Simulation summary

[PBEsol] marcasite-type RuTe2 in Pnnm, (010) surface, 6.4 Å film: average nearest-neighbor distance = 2.557 Å, geometric slab thickness excluding atomic radii = 4.944 Å, shortest interatomic distance d_min = 2.519 Å
[PBEsol] (11-20)-oriented ordered In0.8Ga0.2P0.6Sb0.4 surface in R3m, 6.4 Å thick layer: average nearest-neighbor distance = 2.550 Å, geometric slab thickness excluding atomic radii = 5.241 Å, shortest interatomic distance d_min = 2.373 Å
[r²SCAN] (11-20)-oriented CHfW surface in P3m1, 4.6 Å thick layer: average nearest-neighbor distance = 2.098 Å, geometric slab thickness excluding atomic radii = 3.155 Å, shortest interatomic distance d_min = 2.018 Å
[PBE] (110)-oriented half-Heusler GePtTi surface, 6.4 Å thick layer: average nearest-neighbor distance = 2.541 Å, geometric slab thickness excluding atomic radii = 4.405 Å, shortest interatomic distance d_min = 2.501 Å
[LDA] (010)-oriented Pt3S2Se4 surface in Cm, 3.7 Å thick layer: average nearest-neighbor distance = 2.284 Å, geometric slab thickness excluding atomic radii = 3.455 Å, shortest interatomic distance d_min = 2.245 Å
[PBE] Y4ClF3, sheet: average nearest-neighbor distance = 2.370 Å, thickness d from the bottommost to the topmost atom = 6.471 Å, lattice parameter a = 7.240 Å, b lattice parameter = 12.61 Å, average distance between Cl and its 3 nearest neighbours = 2.850 Å, average distance between F and its 3 nearest neighbours = 2.358 Å
[r²SCAN] (10-10)-oriented LaNaTe2 surface in R-3m, 5.3 Å thick layer: average nearest-neighbor distance = 3.049 Å, geometric slab thickness excluding atomic radii = 5.443 Å, shortest interatomic distance d_min = 2.963 Å
[PBE] L12 Fe3Ni in Pm-3m, (111) surface, 6.2 Å film: average nearest-neighbor distance = 2.524 Å, geometric slab thickness excluding atomic radii = 4.170 Å, shortest interatomic distance d_min = 2.522 Å